First-principles data

Calculations on a (001)-oriented LaNiGe2 surface (Pnma) (10.5 Å film) with r2SCAN+rVV10 yield an electron work function of 3.8 eV.
Calculations on a (001) film of NiSi (about 8 Å thick, with Pt for the outermost Ni) with MGGAC yield an electron work function of 5.0 eV.
With PBEsol, we obtain for a (001)-oriented W2Mo9 surface (C2/m) (10.9 Å film) an electron work function of 3.9 eV.
With r2SCAN+SOC, we obtain for a (110)-oriented YScInAl surface (F-43m) (10.0 Å film) an electron work function of 3.5 eV.
Calculations on a (010)-oriented Y4CuIn surface (P2_1/m) (10.4 Å film) with LDA yield an electron work function of 2.2 eV.
Calculations on a (100)-oriented ScHfIr2 surface (I4/mmm) (6.6 Å film) with r2SCAN yield an electron work function of 4.3 eV.
Calculations on a (10-10)-oriented film of La6GaSn2 (about 7 Å thick (on the ordered crystal's own axes)) with HSEsol yield an electron work function of 2.8 eV.
Calculations on a (010)-oriented K2BF6 surface (Cm) (7.8 Å film) with r2SCAN yield an electron work function of 7.5 eV.